Calculations on the Al-terminated (001) surface of θ-CuAl$_{2}$ with one first-layer Al atom replaced by Ti with rev-vdW-DF2 yield a height h of Ti above the top atoms of the bare surface of -0.09 Å, a displacement Δr of Ti from its nominal lattice site of 0.74 Å, a shortest Ti–Al distance of 2.69 Å, a shortest Ti–Cu distance of 2.72 Å, a Bader effective charge of Ti of 0.86 e and a maximum relaxation distance of any host atom of 0.90 Å.
With rev-vdW-DF2, we obtain for a single titanium atom substituted into the ruthenium lattice 4.6 Å beneath the (10-10) face a height h of Ti above the top atoms of the bare surface of -4.59 Å, a displacement Δr of Ti from its nominal lattice site of 0.00 Å, a shortest Ti–Ru distance of 2.66 Å, a Bader effective charge of Ti of 1.28 e and a maximum relaxation distance of any host atom of 0.02 Å.
Calculations on the Ti_Si defect at a site 4.2 Å beneath the Ru/Si-terminated (110) surface of CsCl-structured RuSi with rev-vdW-DF2 yield a height h of Ti above the top atoms of the bare surface of -4.18 Å, a displacement Δr of Ti from its nominal lattice site of 0.03 Å, a shortest Ti–Ru distance of 2.53 Å, a shortest Ti–Si distance of 2.90 Å, a Bader effective charge of Ti of 1.32 e and a maximum relaxation distance of any host atom of 0.08 Å.
With rev-vdW-DF2, we obtain for Ti in place of one Si atom 0.5 Å below the Si-terminated tetragonal WSi2(112) surface (Ti relaxes off the site) a height h of Ti above the top atoms of the bare surface of 0.23 Å, a displacement Δr of Ti from its nominal lattice site of 1.22 Å, a shortest Ti–Si distance of 2.48 Å, a shortest Ti–W distance of 2.68 Å, a Bader effective charge of Ti of 1.07 e and a maximum relaxation distance of any host atom of 0.83 Å.
With rev-vdW-DF2, we obtain for the Si-terminated NbSi$_{2}$(10-12) slab with one Ti atom substituted for Si in its uppermost atomic plane a height h of Ti above the top atoms of the bare surface of 0.28 Å, a displacement Δr of Ti from its nominal lattice site of 0.67 Å, a shortest Ti–Si distance of 2.50 Å, a shortest Ti–Nb distance of 2.63 Å, a Bader effective charge of Ti of 0.73 e and a maximum relaxation distance of any host atom of 0.16 Å.
Calculations on a single titanium atom substituted into the copper lattice 2.1 Å beneath the (111) face with rev-vdW-DF2 yield a height h of Ti above the top atoms of the bare surface of -1.97 Å, a displacement Δr of Ti from its nominal lattice site of 0.09 Å, a shortest Ti–Cu distance of 2.55 Å, a Bader effective charge of Ti of 1.24 e and a maximum relaxation distance of any host atom of 0.11 Å.
With rev-vdW-DF2, we obtain for Ti substituting for one Si atom at a depth of 4.2 Å in Si-terminated TaSi$_{2}$(10-12) a height h of Ti above the top atoms of the bare surface of -4.04 Å, a displacement Δr of Ti from its nominal lattice site of 0.19 Å, a shortest Ti–Si distance of 2.63 Å, a shortest Ti–Ta distance of 2.70 Å, a Bader effective charge of Ti of 1.02 e and a maximum relaxation distance of any host atom of 0.22 Å.
Calculations on Ti in place of one Rh atom in the top plane of the stepped Rh(211) surface with rev-vdW-DF2 yield a height h of Ti above the top atoms of the bare surface of -0.05 Å, a displacement Δr of Ti from its nominal lattice site of 0.11 Å, a shortest Ti–Rh distance of 2.50 Å, a Bader effective charge of Ti of 1.26 e and a maximum relaxation distance of any host atom of 0.05 Å.
Calculations on Ti_Rh in RhAl(110) (Al/Rh-terminated, site depth 4.3 Å) with rev-vdW-DF2 yield a height h of Ti above the top atoms of the bare surface of -4.23 Å, a displacement Δr of Ti from its nominal lattice site of 0.10 Å, a shortest Ti–Al distance of 2.67 Å, a shortest Ti–Rh distance of 2.82 Å, a Bader effective charge of Ti of 0.99 e and a maximum relaxation distance of any host atom of 0.16 Å.
With rev-vdW-DF2, we obtain for a single titanium atom substituted into the molybdenum lattice 4.4 Å beneath the (110) face a height h of Ti above the top atoms of the bare surface of -4.38 Å, a displacement Δr of Ti from its nominal lattice site of 0.01 Å, a shortest Ti–Mo distance of 2.73 Å, a Bader effective charge of Ti of 1.05 e and a maximum relaxation distance of any host atom of 0.02 Å.
With rev-vdW-DF2, we obtain for Ti occupying a single Si vacancy 1.4 Å below the MnP-type RhSi(011) surface with Si termination (lattice parameters b < a < c) a height h of Ti above the top atoms of the bare surface of -1.52 Å, a displacement Δr of Ti from its nominal lattice site of 0.41 Å, a shortest Ti–Rh distance of 2.45 Å, a shortest Ti–Si distance of 2.68 Å, a Bader effective charge of Ti of 1.34 e and a maximum relaxation distance of any host atom of 0.42 Å.
With rev-vdW-DF2, we obtain for Ti substituting for one Si atom at a depth of 2.7 Å in Si-terminated IrSi(011) (lattice parameters b < a < c) a height h of Ti above the top atoms of the bare surface of -2.41 Å, a displacement Δr of Ti from its nominal lattice site of 0.27 Å, a shortest Ti–Ir distance of 2.40 Å, a shortest Ti–Si distance of 2.87 Å, a Bader effective charge of Ti of 1.45 e and a maximum relaxation distance of any host atom of 0.39 Å.
Calculations on a substitutional Ti atom in the top layer of W(100) with rev-vdW-DF2 yield a height h of Ti above the top atoms of the bare surface of 0.11 Å, a displacement Δr of Ti from its nominal lattice site of 0.16 Å, a shortest Ti–W distance of 2.64 Å, a Bader effective charge of Ti of 0.97 e and a maximum relaxation distance of any host atom of 0.09 Å.
Calculations on Ti in place of one Ir atom 2.3 Å below the Al/Ir-terminated IrAl(110) surface with rev-vdW-DF2 yield a height h of Ti above the top atoms of the bare surface of -1.88 Å, a displacement Δr of Ti from its nominal lattice site of 0.46 Å, a shortest Ti–Ir distance of 2.51 Å, a shortest Ti–Al distance of 2.74 Å, a Bader effective charge of Ti of 1.21 e and a maximum relaxation distance of any host atom of 0.40 Å.
With rev-vdW-DF2, we obtain for Ti in place of one Ir atom 4.6 Å below the stepped Ir(211) surface a height h of Ti above the top atoms of the bare surface of -4.59 Å, a displacement Δr of Ti from its nominal lattice site of 0.02 Å, a shortest Ti–Ir distance of 2.69 Å, a Bader effective charge of Ti of 1.43 e and a maximum relaxation distance of any host atom of 0.03 Å.
Calculations on Ti in place of one Ni atom 5.0 Å below the Ni/Si-terminated NiSi(010) surface (axes b < a < c) with rev-vdW-DF2 yield a height h of Ti above the top atoms of the bare surface of -4.89 Å, a displacement Δr of Ti from its nominal lattice site of 0.25 Å, a shortest Ti–Si distance of 2.43 Å, a shortest Ti–Ni distance of 2.59 Å, a Bader effective charge of Ti of 1.08 e and a maximum relaxation distance of any host atom of 0.30 Å.
Calculations on the CoSi(100) slab with one Ti atom substituted at the Co site 3.0 Å below its Co/Si-terminated surface with rev-vdW-DF2 yield a height h of Ti above the top atoms of the bare surface of -2.83 Å, a displacement Δr of Ti from its nominal lattice site of 0.22 Å, a shortest Ti–Co distance of 2.46 Å, a shortest Ti–Si distance of 2.49 Å, a Bader effective charge of Ti of 1.18 e and a maximum relaxation distance of any host atom of 0.43 Å.
Calculations on Ti substituting for one Si atom at a depth of 1.5 Å in Si-terminated CoSi$_{2}$(111) with rev-vdW-DF2 yield a height h of Ti above the top atoms of the bare surface of -1.29 Å, a displacement Δr of Ti from its nominal lattice site of 0.17 Å, a shortest Ti–Co distance of 2.33 Å, a shortest Ti–Si distance of 2.61 Å, a Bader effective charge of Ti of 1.22 e and a maximum relaxation distance of any host atom of 0.11 Å.
With rev-vdW-DF2, we obtain for one titanium atom incorporated in delta-phase Ni$_{2}$Si at the silicon lattice site 3.5 Å below the (100) surface terminated by nickel (lattice parameters b < a < c) a height h of Ti above the top atoms of the bare surface of -3.70 Å, a displacement Δr of Ti from its nominal lattice site of 0.19 Å, a shortest Ti–Ni distance of 2.40 Å, a Bader effective charge of Ti of 1.25 e and a maximum relaxation distance of any host atom of 0.20 Å.
Calculations on Ti in place of one N atom in the top plane of the N-terminated ε-TaN(10-11) surface (Ti relaxes off the site) with rev-vdW-DF2 (remark: magnetic, but relaxed without spin) yield a height h of Ti above the top atoms of the bare surface of 0.80 Å, a displacement Δr of Ti from its nominal lattice site of 1.54 Å, a shortest Ti–N distance of 2.02 Å, a Bader effective charge of Ti of 0.63 e and a maximum relaxation distance of any host atom of 0.15 Å.
Calculations on Ti substituting for one Al atom at a depth of 5.3 Å in Al-terminated Al$_{3}$Ta(110) with rev-vdW-DF2 yield a height h of Ti above the top atoms of the bare surface of -5.31 Å, a displacement Δr of Ti from its nominal lattice site of 0.03 Å, a shortest Ti–Al distance of 2.73 Å, a shortest Ti–Ta distance of 2.85 Å, a Bader effective charge of Ti of 0.92 e and a maximum relaxation distance of any host atom of 0.05 Å.
With rev-vdW-DF2, we obtain for titanium incorporated substitutionally at one lattice site 4.0 Å into ferromagnetic cobalt from its (0001) surface a height h of Ti above the top atoms of the bare surface of -3.96 Å, a displacement Δr of Ti from its nominal lattice site of 0.00 Å, a shortest Ti–Co distance of 2.48 Å, a Bader effective charge of Ti of 1.19 e, a change in the slab's magnetic moment of -4.5 μB and a maximum relaxation distance of any host atom of 0.07 Å.
With rev-vdW-DF2, we obtain for Ti in place of one Si atom in the top plane of the Si/Ti-terminated C54-TiSi2(131) surface (cell edges a₀ < b₀ < c₀) a height h of Ti above the top atoms of the bare surface of -0.13 Å, a displacement Δr of Ti from its nominal lattice site of 0.14 Å, a shortest Ti–Si distance of 2.55 Å, a d(Ti–nearest Ti) of 2.56 Å, a Bader effective charge of Ti of 0.61 e and a maximum relaxation distance of any host atom of 0.15 Å.
With rev-vdW-DF2, we obtain for Ti substituting for one Al atom at a depth of 5.8 Å in Al-terminated RuAl(100) a height h of Ti above the top atoms of the bare surface of -5.78 Å, a displacement Δr of Ti from its nominal lattice site of 0.01 Å, a shortest Ti–Ru distance of 2.61 Å, a shortest Ti–Al distance of 2.98 Å, a Bader effective charge of Ti of 1.33 e and a maximum relaxation distance of any host atom of 0.04 Å.